DFT-HSE06 gives Ca2[B3O3(OH)6](OH)·3H2O [P-1] a computed least direct gap of 7.12 eV and a computed band gap with spin-orbit coupling of 7.08 eV.
DFT-HSE06 predicts that Fe3VSb2P6O24 [P1] has a computed least direct gap of 2.50 eV and a computed band gap with spin-orbit coupling of 2.46 eV.
DFT-HSE06 gives MoRb3O3F3 [R3] a computed least direct gap of 5.57 eV and a computed band gap with spin-orbit coupling of 5.56 eV.
DFT-HSE06 gives Li2K3IO6 [C2/m] a computed least direct gap of 4.04 eV, a computed band gap with spin-orbit coupling of 3.93 eV and a computed least direct gap with spin-orbit coupling of 4.05 eV.
DFT-HSE06 gives YNH15B3 [Cmc21] a computed least direct gap of 6.19 eV and a computed band gap with spin-orbit coupling of 5.94 eV.
DFT-HSE06 predicts that Cu3CoP4O16 [Pm] has a computed least direct gap of 1.26 eV.
DFT-HSE06 predicts that BaRuO4 [P21/c] has a computed least direct gap of 2.50 eV.
DFT-HSE06 gives Mg2Si [Fm-3m] a computed least direct gap of 2.54 eV and a computed band gap with spin-orbit coupling of 0.55 eV. Experiment gives Mg2Si (Fm-3m) a smallest direct gap of 2.1 eV (fluorite, Γ15 to Γ1 transition, from optical spectra) and a band gap of 0.77 eV (antifluorite, 0 K, indirect).
DFT-HSE06 predicts that K3SnHF8 [C2/c] has a computed least direct gap of 7.81 eV, a computed band gap with spin-orbit coupling of 7.81 eV and a computed least direct gap with spin-orbit coupling of 7.81 eV.
DFT-HSE06 gives C5H6N2O2S [P-1] a computed least direct gap of 3.75 eV and a computed band gap with spin-orbit coupling of 3.60 eV.
DFT-HSE06 predicts that Pb2K2Se2S [C2/m] has a computed least direct gap of 1.59 eV, a computed band gap with spin-orbit coupling of 0.96 eV and a computed least direct gap with spin-orbit coupling of 1.30 eV.
DFT-HSE06 predicts that AcLiAsH [P4/nmm] has a computed least direct gap of 1.03 eV, a computed band gap with spin-orbit coupling of 0.94 eV and a computed least direct gap with spin-orbit coupling of 1.01 eV.
r2SCAN+U+rVV10 gives Rb2InTiI6 [P-1] a computed least direct gap of 1.08 eV and a computed band gap with spin-orbit coupling of 1.03 eV.
DFT-HSE06 predicts that C9H14EuN3O10S3 [P-1] has a computed least direct gap of 2.13 eV.
DFT-HSE06 predicts that Sn2GaK5 [P21/m] has a computed least direct gap of 0.68 eV, a computed band gap with spin-orbit coupling of 0.41 eV and a computed least direct gap with spin-orbit coupling of 0.60 eV.
DFT-HSE06 predicts that C3H10Cd2N2Se2 [Cmc21] has a computed least direct gap of 3.40 eV and a computed band gap with spin-orbit coupling of 3.30 eV.
DFT-HSE06 gives C2H6N2S [P-1] a computed least direct gap of 5.00 eV and a computed band gap with spin-orbit coupling of 4.95 eV.
DFT-HSE06 predicts that Na2RbGe2Br7 [Imm2] has a computed least direct gap of 1.89 eV and a computed band gap with spin-orbit coupling of 1.86 eV.
DFT-HSE06 predicts that YRhTe [F-43m] has a computed least direct gap of 0.89 eV, a computed band gap with spin-orbit coupling of 0.79 eV and a computed least direct gap with spin-orbit coupling of 0.79 eV.
r2SCAN+U predicts that MoU3Rb2O12 [C2/m] has a computed least direct gap of 1.07 eV and a computed band gap with spin-orbit coupling of 0.80 eV.
DFT-HSE06 gives KF4 [P4/mbm] a computed least direct gap of 4.03 eV and a computed band gap with spin-orbit coupling of 4.03 eV.
DFT-HSE06 gives NaFr3Br4 [Cmmm] a computed least direct gap of 4.66 eV, a computed band gap with spin-orbit coupling of 4.29 eV and a computed least direct gap with spin-orbit coupling of 4.45 eV.
DFT-HSE06 predicts that RbCuMnTe2 [I-4m2] has a computed least direct gap of 2.60 eV and a computed band gap with spin-orbit coupling of 2.43 eV.
DFT-HSE06 gives Gd2Si2O7 [P21/c] a computed least direct gap of 6.44 eV.